Simulation summary

At the PBEsol level, Ti$_{4}$Ta$_{2}$C$_{5}$(110) (space group C2/m) (4.4 Å film) shows a surface energy of 3.28 J/m².